[PBEsol on HSE06 geometries] monoclinic zirconium dioxide (P21/c), gallium-on-zirconium substitution, charge +1, spin 1, about C1 symmetry, nucleus: Zr with 7 O at 2.06 to 2.27 Å, 3.72 Å from the atom with the most spin (remark: a lower, rearranged state exists; the sign means little, as η is near 1): ⁹¹Zr quadrupole coupling constant CQ = 37.7 MHz
[PBEsol on HSE06 geometries] ordered Hf0.5Zr0.5O2 (Pc), defect pair of a carbon-on-oxygen substitution and a magnesium-on-hafnium substitution, polar orthorhombic phase, Hf and Zr in alternate (001) planes, charge -1, spin 1/2, on the O site with 2 Hf and 1 Zr at a mean 2.11 Å, about C1 symmetry, nucleus: Zr with 6 O at 2.06 to 2.44 Å and 1 C at 2.31 Å, 2.31 Å from the atom with the most spin: ⁹¹Zr quadrupole coupling constant CQ = 34.4 MHz, spin density integrated over the atom's Voronoi cell = 0.053 electrons